Calculated properties

1. monoclinic Pb₂H₇NS (Cc): r2SCAN+rVV10 theoretical E_g 1.74 eV
2. monoclinic K₂NaYb₃S₆ (C2/m): r2SCAN volume per atom 24.4 Å^3/atom
3. W2Mo2SeTe7 (Cm), -1% biaxial strain in the (100) plane: r2SCAN+rVV10 total energy per atom referenced to zero strain 2.739 meV/atom, average in-plane stress (tensile positive) -1.687 GPa
4. monoclinic Hf₃Se₄Te₂ (C2/m): HSE06+D3(BJ) theoretical E_g 0.46 eV
5. orthorhombic Ba₃SnTe₄ (Pmm2): SevenNet-0 (machine-learned potential) lowest zone-center optical phonon frequency (negative if imaginary) 20.98 1/cm
6. tetragonal Mg₂PdAl (P4/mmm), uniaxial ε_[100] = -3.6%, ε_⊥ = 0: HSE06 N(E) within ~0.2 eV of E_F 0.268 states/eV per atom, mean magnitude of the group velocity on the Fermi surface 11.29 10⁵ m/s
7. trigonal RbPtO₆I (P3̄1m): LAK (remark: doubtful: it includes the strain energy of another functional's geometry) total energy with respect to the P312-ordered phase 311.4 meV/atom
8. monoclinic C₆H₄INO (P2₁): LDA theoretical lowest direct band-gap energy E_dir 0.545 eV
9. monoclinic C₅H₈O₃S₂ (P2₁/c), pressurized to 2 GPa: r2SCAN+D3(BJ) (remark: doubtful: two programs disagree under rVV10) directionally averaged hole effective mass (harmonic mean) 3.513 m_e
10. monoclinic Sn₄Hg₂S₃Te₃ (Pm), pressurized to 1 GPa: PBEsol theoretical lowest direct band-gap energy E_dir 0.533 eV
11. tetragonal Rh₃IrAl₄ (P4/mmm), pressurized to 10 GPa: PBEsol volume per atom 12.7 Å^3/atom
12. orthorhombic GeSiCSn (I2₁2₁2₁), +1% strain applied along the [010] axis: HSE06 volume per atom 17.9 Å^3/atom
13. hexagonal RuCo₅ (P6̄2m): PBEsol N(E) within ~0.2 eV of E_F 1.463 states/eV per atom, spin polarization near E_F 14.04 %, modulus of rigidity (Hill average) 129.5 GPa, Young's modulus E in the Hill approximation 328.6 GPa, second-order elastic constant C11 429.9 GPa, second-order elastic constant C12 169.2 GPa
14. monoclinic C₂H₆Hg₂O₆S₂ (C2/c), pressurized to 6 GPa: LDA theoretical E_g 2.86 eV
15. orthorhombic germanium monoxide (Pnma): sX-LDA theoretical E_g 1.48 eV
16. tetragonal MgCo₄Ga₃ (P4/mmm): LDA (VWN) N(E) within ~0.2 eV of E_F 0.328 states/eV per atom
17. YScZn6 (P4/mmm): PET-MAD-S 1.6 (machine-learned potential) (remark: without LO-TO splitting) highest phonon wavenumber at q = 0 (without LO–TO splitting) 234 1/cm
18. hexagonal CrFe₆Ge₆ (P6/mmm): PET-OMat-S (machine-learned potential) E_form -0.08 eV atom⁻¹
19. tetragonal RuAu₆Al (P4/mmm): TASK N(E) within ~0.4 eV of E_F 0.468 states/eV per atom, largest local magnetic moment (spin contribution) 1.773 μ_B
20. tetragonal Ti₄CuAl (P4/mmm), biaxial ε_∥ = -1.5%, (110) plane: MACE-MPA-0 (machine-learned potential) total energy per atom referenced to zero strain 2.994 meV/atom, average in-plane stress (tensile positive) -2.089 GPa
21. trigonal BaPtBiO₆ (P3̄1m): SevenNet-l3i5 (machine-learned potential) E_form -1.18 eV atom⁻¹
22. SrAuBi (I41md): r2SCAN N(E) within ~0.2 eV of E_F 0.336 states/eV per atom, energy per atom referenced to the P6̄m2 structure 40.74 meV/atom
23. cubic MgTaRuCu (F4̄3m): PBEsol E_form -0.04 eV atom⁻¹
24. RuNi2Al3 (P-3m1), +1.5% biaxial strain in the (11-20) plane: r2SCAN theoretical E_g 0.00 eV